r²SCAN+rVV10 run on KCaI3 (Cmcm) finished: density = 3.88 g/cm³, energy above competing phases = -10 meV/atom, cohesive energy = 3.30 eV/atom; vs experimental value: density = 3.81 g/cm³
r²SCAN+rVV10 run on monoclinic H3OF (Cc) finished: density = 1.44 g/cm³, cohesive energy = 3.48 eV/atom
r²SCAN+D4 run on rhombohedral bismuth selenide (R-3m) finished: density = 7.41 g/cm³, energy above competing phases = -73 meV/atom; vs experimental value: density = 7.5 g/cm³ (hexagonal, 298 K)
r²SCAN+rVV10 run on Rb2I6BrCl (P1) finished: density = 3.83 g/cm³, cohesive energy = 2.11 eV/atom
r2SCAN run on In2Ga2Si3O10 (Fdd2) finished: density = 3.56 g/cm³, energy above competing phases = 67 meV/atom, cohesive energy = 5.44 eV/atom
r²SCAN+rVV10 run on tetragonal CuZr2 (I4/mmm) finished: density = 7.12 g/cm³, energy above competing phases = -22 meV/atom, cohesive energy = 5.49 eV/atom, states at Fermi level = 0.52 per eV per atom
PBE run on cubic SnRuScLi (F-43m) finished: density = 6.62 g/cm³, energy above competing phases = 35 meV/atom, cohesive energy = 4.37 eV/atom, states at Fermi level = 0.83 per eV per atom
r2SCAN run on hexagonal LaSrBr5 (P63/m) finished: density = 4.70 g/cm³, energy above competing phases = 14 meV/atom, cohesive energy = 4.11 eV/atom
r2SCAN run on trigonal GaHgLiF6 (P-31c) finished: density = 5.89 g/cm³, energy above competing phases = -6 meV/atom, cohesive energy = 3.68 eV/atom
r²SCAN+rVV10 run on orthorhombic rubidium tribromide (Cmcm) finished: density = 3.77 g/cm³, energy above competing phases = 29 meV/atom, cohesive energy = 2.35 eV/atom
r2SCAN run on NiAs-type barium oxide (P63/mmc) finished: density = 6.20 g/cm³, cohesive energy = 5.18 eV/atom; vs experimental value: BaO (Fm-3m): cohesive energy = 5.09 eV per atom; BaO (cubic, Fm-3m): density = 5.992 g/cm³ (single crystal, 298 K)
r²SCAN+rVV10 run on RbBrCl (I4/mmm) finished: density = 3.15 g/cm³, cohesive energy = 2.74 eV/atom